First-principles data

[transition-state theory on r2SCAN+rVV10] α-cristobalite SiO2(101) with 4.9 NH2 per nm², MoCl5 adsorbed, 1.63 nm² cell, gas at 10 Pa (remark: not checked against measurements; the slab has a lower form; the surface is metastable, as it has a lower form): log10 of the equilibrium site occupancy (fraction of sites) by the intact molecule at 250 °C, neglecting reactions = -0.2